Simulation summary

Task: estimate the r2SCAN+U result for Cu3CdO4 in Pm-3n.
Answer: formation energy per atom -0.88 eV atom⁻¹

Q: What does r2SCAN meta-GGA give for ScReAl in No. 74?
A: The formation energy per atom is -0.47 eV atom⁻¹.

Q: What does r2SCAN meta-GGA give for tetragonal Ruddlesden–Popper La-4310?
A: The formation energy per atom is -2.68 eV atom⁻¹.

Task: estimate the HSE06 hybrid DFT result for GaAl₂Te₃ in No. 12.
Answer: formation energy per atom -0.50 eV atom⁻¹

Q: What does rev-vdW-DF2 give for Ca₄Se₃ in No. 166?
A: The formation energy per atom is -1.76 eV atom⁻¹.

Q: What does r2SCAN meta-GGA give for V4CN in C2/m?
A: The formation energy per atom is -0.81 eV atom⁻¹.

Q: What does HSE06 hybrid DFT give for GaSiO₃ in No. 162?
A: The formation energy per atom is -2.37 eV atom⁻¹.

Q: What does r2SCAN meta-GGA give for MnFeCo₆ in No. 38?
A: The formation energy per atom is -0.11 eV atom⁻¹.

Task: estimate the r2SCAN meta-GGA result for Y₂O₂(O₂) in No. 164.
Answer: formation energy per atom -3.11 eV atom⁻¹

Task: estimate the r2SCAN+rVV10 result for Sb₂SeBr in No. 166.
Answer: formation energy per atom -0.32 eV atom⁻¹

Task: estimate the r2SCAN+rVV10 result for BiInS₂ in No. 26.
Answer: formation energy per atom -0.43 eV atom⁻¹

Task: estimate the r2SCAN meta-GGA result for CoTa₆C₃S₆ in No. 12.
Answer: formation energy per atom -0.99 eV atom⁻¹